Calculated properties

DD-r2SCAN run on C in Fd-3m, Si-vacancy complex, energetically preferred configuration in each charge state finished: relaxation volume for q = -2, E_F at the VBM = 3.1 Å^3, relaxation volume (charge state -2, electron reservoir at the CBM) = 1.4 Å^3, strain derivative of the defect formation energy, dE_f/dε, for biaxial tension in the (001) plane, q = -2, E_F at the VBM = -163 meV/%, strain derivative of the defect formation energy for uniaxial stress along [110] (tensile strain positive), charge state -2, E_F at the VBM, minimum over defect orientations = -253 meV/%, strain coefficient of the formation energy (tension positive) for uniaxial loading along [110] with free lateral relaxation, most positive over orientations, charge -2, Fermi level at E_V = 91 meV/%
DD-r2SCAN run on cubic InP in F-43m, P-site vacancy neighboring the H interstitial, energetically preferred configuration in each charge state finished: relaxation volume for q = +2, E_F at the VBM = 12.3 Å^3, relaxation volume (charge state +2, electron reservoir at the CBM) = 40.4 Å^3, strain derivative of the defect formation energy, dE_f/dε, for biaxial tension in the (001) plane, q = +2, E_F at the VBM = -50 meV/%, strain derivative of the defect formation energy for uniaxial stress along [110] (tensile strain positive), charge state +2, E_F at the VBM, minimum over defect orientations = -29 meV/%, strain coefficient of the formation energy (tension positive) for uniaxial loading along [110] with free lateral relaxation, most positive over orientations, charge +2, Fermi level at E_V = -20 meV/%
DD-r2SCAN run on alpha-Al2O3 in R-3c, Co on Al's site, in its lowest form at each charge (remark: not checked against measurements) finished: relaxation volume for q = -1, E_F at the VBM = 5.8 Å^3, relaxation volume (charge state -1, electron reservoir at the CBM) = -2.2 Å^3
DD-r2SCAN run on wurtzite BeO, H interstitial neighboring the H interstitial, energetically preferred configuration in each charge state (remark: the pair may not be bound; not checked against measurements) finished: relaxation volume for q = +2, E_F at the VBM = 8.6 Å^3, relaxation volume (charge state +2, electron reservoir at the CBM) = 24.8 Å^3, strain derivative of the defect formation energy, dE_f/dε, for biaxial tension in the (001) plane, q = +2, E_F at the VBM = -59 meV/%, strain derivative of the defect formation energy for uniaxial stress along [100] (tensile strain positive), charge state +2, E_F at the VBM, minimum over defect orientations = -35 meV/%, strain coefficient of the formation energy (tension positive) for uniaxial loading along [100] with free lateral relaxation, most positive over orientations, charge +2, Fermi level at E_V = -16 meV/%
r²SCAN run on NiAl in Pm-3m, diffusion of interstitial B, rate-limiting transition state for 3D diffusion, B with 4 Ni and 2 Al neighbors (remark: rough, from a coarse k-mesh) finished: defect relaxation volume = 12.7 Å^3
HSE06 run on 4H-SiC in P63mc, Al on Si's site next to a vacancy of Si, in the lowest form on its migration path (remark: a rival form or path lies close; the pair may not be bound; not checked against measurements) finished: relaxation volume for q = -1, E_F at the VBM = -5.4 Å^3, relaxation volume (charge state -1, electron reservoir at the CBM) = -5.8 Å^3
r²SCAN run on Os2Al3 in I4/mmm, Os on Al's site paired with interstitial Al, lowest such form found finished: ΔV_rel, 125-site supercell = 26.7 Å^3, Os antisite magnetic moment = 0.64 μ_B
DD-r2SCAN run on wurtzite AlN in P6_3mc, C on the N site neighboring O on the N site, energetically preferred configuration in each charge state (remark: the pair may not be bound; not checked against measurements) finished: relaxation volume for q = +2, E_F at the VBM = 4.2 Å^3, relaxation volume (charge state +2, electron reservoir at the CBM) = 18.3 Å^3, strain derivative of the defect formation energy, dE_f/dε, for biaxial tension in the (001) plane, q = +2, E_F at the VBM = 74 meV/%, strain derivative of the defect formation energy for uniaxial stress along [100] (tensile strain positive), charge state +2, E_F at the VBM, minimum over defect orientations = 2 meV/%, strain coefficient of the formation energy (tension positive) for uniaxial loading along [100] with free lateral relaxation, most positive over orientations, charge +2, Fermi level at E_V = 66 meV/%
DD-r2SCAN run on wurtzite GaN, Li on the Ga site neighboring a N-site vacancy, energetically preferred configuration in each charge state (remark: not checked against measurements) finished: relaxation volume for q = +1, E_F at the VBM = 8.1 Å^3, relaxation volume (charge state +1, electron reservoir at the CBM) = 14.1 Å^3, strain derivative of the defect formation energy, dE_f/dε, for biaxial tension in the (001) plane, q = +1, E_F at the VBM = -200 meV/%, strain derivative of the defect formation energy for uniaxial stress along [100] (tensile strain positive), charge state +1, E_F at the VBM, minimum over defect orientations = -78 meV/%, strain coefficient of the formation energy (tension positive) for uniaxial loading along [100] with free lateral relaxation, most positive over orientations, charge +1, Fermi level at E_V = -62 meV/%
r²SCAN run on fcc Cu, substitutional Sc atom (remark: the same calculation in PBEsol missed its lab check) finished: defect relaxation volume = 9.4 Å^3, formation energy sensitivity to equibiaxial tensile strain in the (111) plane, ∂E_form/∂ε = -123 meV/%, dE_f/dε (uniaxial stress ∥ [100], tensile ε > 0) = -16 meV/%
HSE06 run on diamond-cubic Ge in Fd-3m, substitutional B atom neighboring the H interstitial, energetically preferred configuration in each charge state finished: Ω_rel at q = 0 = -10.2 Å^3, strain derivative of the formation energy in charge state 0 under tensile biaxial strain in the (001) plane = 60 meV/%, strain derivative of the defect formation energy for uniaxial stress along [110] (tensile strain positive), charge state 0, minimum over defect orientations = 10 meV/%, strain derivative of the defect formation energy for uniaxial stress along [110] (tensile strain positive), charge state 0, maximum over defect orientations = 48 meV/%
r²SCAN run on LaSi2 in I4_1/amd, off-center substitutional Cl at the La site (remark: another form has nearly the same energy) finished: ΔV_rel, 216-site supercell = 2.9 Å^3, minimum interatomic distance between the defect atom and Si = 2.80 Å, displacement of the Cl defect atom from its site center = 0.93 Å, Q_Bader(Cl), defect atom = -0.73 e
PBEsol run on hexagonal close-packed Ru, substitutional Cd atom (remark: this method missed its lab check) finished: defect relaxation volume = 4.6 Å^3, formation energy sensitivity to equibiaxial tensile strain in the (001) plane, ∂E_form/∂ε = -104 meV/%, dE_f/dε (uniaxial stress ∥ [100], tensile ε > 0) = -38 meV/%
HSE06 run on monoclinic HfO2, N on the O site neighboring an O-site vacancy, at the energy minimum of the migration path (remark: a rival form or path lies close; not checked against measurements) finished: relaxation volume for q = -1, E_F at the VBM = 0.8 Å^3, relaxation volume (charge state -1, electron reservoir at the CBM) = 0.7 Å^3
HSE06 run on bixbyite In2O3 in Ia-3, Ru interstitial, at the energy minimum of the migration path (remark: not checked against measurements) finished: relaxation volume for q = +2, E_F at the VBM = 9.0 Å^3, relaxation volume (charge state +2, electron reservoir at the CBM) = 20.9 Å^3
r²SCAN run on β-Si3N4 in P63/m, Zr on Si's site, in its lowest form at each charge (remark: not checked against measurements) finished: Ω_rel at q = 0 = 12.8 Å^3, strain derivative of the formation energy in charge state 0 under tensile biaxial strain in the (001) plane = -262 meV/%, strain derivative of the defect formation energy for uniaxial stress along [100] (tensile strain positive), charge state 0, minimum over defect orientations = -128 meV/%, strain derivative of the defect formation energy for uniaxial stress along [100] (tensile strain positive), charge state 0, maximum over defect orientations = -48 meV/%